{"compound": "TeF₄ (tellurium tetrafluoride)", "space_group": "P2₁2₁2₁, No. 19", "method": "r2SCAN+rVV10", "shortest Te–F distance [Å]": 1.85}
{"compound": "Mn3OF8", "space_group": "Cc", "method": "r2SCAN+U", "shortest Mn–O distance [Å]": 1.74, "shortest Mn–F distance [Å]": 1.81}
{"compound": "In₃AuSr₃", "space_group": "C2/m, No. 12", "method": "DFT-r2SCAN", "unscreened plasma frequency [eV]": 2.77, "rms Fermi velocity ⟨v_F²⟩^(1/2) [×10⁵ m/s]": 3.74, "product of electrical resistivity ρ and carrier mean free path λ [×10⁻¹⁶ Ω m²]": 27.9, "minimum plasma frequency [eV]": 1.49, "maximum plasma frequency [eV]": 4.15, "resistivity scaling figure of merit ρλ for the best axis [×10⁻¹⁶ Ω m²]": 13.1}
{"compound": "Ag₅SrF₈", "space_group": "I-4m2, No. 119", "method": "DFT-r2SCAN", "E_form [eV per atom]": -1.82}
{"compound": "Ga₅CoY₃", "space_group": "P-62m, No. 189", "method": "DFT-r2SCAN", "resistivity × MFP, worst axis [×10⁻¹⁶ Ω m²]": 26.6}
{"compound": "MgGa2Sn2", "space_group": "P4/mbm", "method": "DFT-r2SCAN", "DOS at the Fermi level [per eV per atom]": 0.40}
{"compound": "Ni₂HfSi₂", "space_group": "I4/mmm, No. 139", "method": "DFT-r2SCAN", "bare intraband plasma frequency ħω_p [eV]": 5.49, "smallest eigenvalue of the unscreened plasma frequency tensor [eV]": 4.78, "lowest plasmon energy [eV]": 18.83, "solar absorptance of an opaque sample [%]": 45, "luminous transmittance of a 10 nm thick film [%]": 32, "width of the energy range where the principal components of Re ε differ in sign [eV]": 0.00}
{"compound": "C10H28Cl4N4O4", "space_group": "P-1", "method": "r2SCAN+rVV10", "mean Bader atomic volume of carbon [Å^3]": 7.9, "mean Bader atomic volume of hydrogen [Å^3]": 5.1, "mean Bader atomic volume of oxygen [Å^3]": 12.4, "mean Bader atomic volume of nitrogen [Å^3]": 9.6, "mean Bader atomic volume of chlorine [Å^3]": 35.7}